Computed values

Task: estimate the HSE06 result for an oxygen–lanthanum divacancy (VO–VLa) in hexagonal lanthanum oxide (charge -2, spin 1/2, on the O site with 4 La at a mean 2.39 Å, about Cs symmetry, nucleus: La with 7 O at 2.36 to 2.75 Å, 5.51 Å from the atom with the most spin) (remark: the isotropic part lacks core polarization).
Answer: eigenvalue of the ¹³⁹La hyperfine interaction tensor with the smallest absolute value 10.6 MHz, middle eigenvalue of the ¹³⁹La hyperfine interaction tensor (ordered by absolute value) 10.8 MHz and lanthanum-139 principal hyperfine constant A_zz (largest in magnitude) 11.9 MHz